Calculated properties

r2SCAN with spin–orbit coupling predicts that electron transport in ordered Mg0.8Zn0.2O (C2/m, no. 12) has a peak τ-scaled power factor σS²/τ at room temperature of 2.5 ×10¹⁰ W/(m K² s), a peak τ-scaled power factor σS²/τ at 600 K of 6.8 ×10¹⁰ W/(m K² s) and a peak τ-scaled power factor σS²/τ at 900 K of 12 ×10¹⁰ W/(m K² s).

r2SCAN and r2SCAN+rVV10 predicts that ordered In0.875Ga0.125P (F-43m, no. 216) has a static relative permittivity of 12.5.

r2SCAN and r2SCAN+rVV10 predicts that InSbSe (Pm, no. 6) has a highest polar LO phonon frequency of 221 cm⁻¹.

DFT-r2SCAN gives Li2O5Si2 (Ccc2, no. 37) (remark: signs depend on the cell's orientation) an ionic part of the EO coefficient r33 of -0.69 pm/V, an ionic part of the EO coefficient r13 of 0.32 pm/V, an ionic part of the EO coefficient r51 of 0.29 pm/V, an ionic part of the EO coefficient r42 of 0.15 pm/V and an ionic part of the EO coefficient r23 of 0.14 pm/V.